| Crystal | Symmetry | System | Theory | Remark | Result | lab value |
|---|---|---|---|---|---|---|
| Ti4CoCu3 | P4mm | Mg substituting for Ti (site 1 of 3), 1 in 16 | r2SCAN | - | density of states within about 0.4 eV of the Fermi level 0.720 states/eV per atom; spin polarisation near the Fermi level -17.18 %; net spin moment of the cell 7.143 μB; largest spin moment on one atom 1.674 μB | - |
| fluorite calcium fluoride | - | K substitutional on Ca (K$_{\mathrm{Ca}}$), 25% K | PBEsol+D3 | - | net spin moment of the cell 1 μB; largest spin moment on one atom 0.123 μB | - |
| In$_4$Al$_3$P$_6$As | R3m, #160 | neutral P-on-In antisite (P$_{\mathrm{In}}$) (site 2 of 4), 42-atom cell, from the pure elements | MACE-MPA-0+D3(BJ) (machine-learned potential) | - | defect formation energy 1.50 eV | - |
| La$_3$Pd$_2$Ag | R$\bar{3}$c, #167 | - | PBEsol | - | density of states within about 0.4 eV of the Fermi level 0.897 states/eV per atom | - |
| alpha′-gallium(III) sulfide | Cc, #9 | Bi substitutional on S (Bi$_{\mathrm{S}}$) (site 2 of 3), 1 in 18 | PET-OMat-S (machine-learned potential) | - | substitution energy 2.02 eV | - |
| Sc$_3$SiTe$_2$(0 1 0) slab | C2/m, #12 | 6.0 Å film | SG4 | - | computed band gap 0.00 eV | - |
| gallium monoxide(0 1 0) slab | Immm, #71 | 9.9 Å film | OFR2 | - | computed smallest direct gap 1.983 eV | - |
| KHSe$_3$(0 0 1) slab | P$\bar{1}$, #2 | 6.3 Å film | HSE06 | - | electron affinity 3.31 eV | - |
| PdIn | C2/m, #12 | neutral Pd-on-In antisite (Pd$_{\mathrm{In}}$) (next to 5 In and 6 Pd), 30-atom cell | r2SCAN+rVV10 | - | density of states within about 0.4 eV of the Fermi level 0.378 states/eV per atom | - |
| AuNiBi2 | P-3m1 | (10-10) surface, 15.0 Å film | r2SCAN | doubtful | density of states within about 0.2 eV of the Fermi level 0.466 states/eV per atom | - |
| Sc$_4$Au$_3$Ge(10$\bar{1}$0) slab | R$\bar{3}$m, #166 | 4.1 Å film | LDA | - | work function 3.31 eV | - |
| Au$_4$Cu$_2$LiZn$_2$ | C2/m, #12 | - | vdW-DF3-opt1 | - | volume 14.7 Å³/atom | - |
| Hf$_4$ZrTiN$_6$ | P3, #143 | neutral Ti-on-Hf antisite (Ti$_{\mathrm{Hf}}$) (site 1 of 2), 36-atom cell, from the pure elements | HSE06 | doubtful: it includes the strain energy of another functional's geometry | defect formation energy 0.33 eV | - |
| Co | Fm-3m | (111) surface, 14.0 Å film | PET-OMat-S (machine-learned potential) | - | surface energy 2.06 J/m2 | Co (Fm-3m): mean surface energy 1.95 J/m² (solid-vapour, near melting point) |
| Mg4Pd3 | R-3 | neutral Pd vacancy, 28-atom cell, Mg-rich | LDA | doubtful: it includes the strain energy of another functional's geometry | defect formation energy 0.17 eV | - |
| Mg$_6$In$_8$Ga | R$\bar{3}$, #148 | neutral vacant In site (Va$_{\mathrm{In}}$) (next to 1 Ga, 7 In and 5 Mg), 30-atom cell, from the pure elements | rVV10 | doubtful: it includes the strain energy of another functional's geometry | defect formation energy 0.03 eV | - |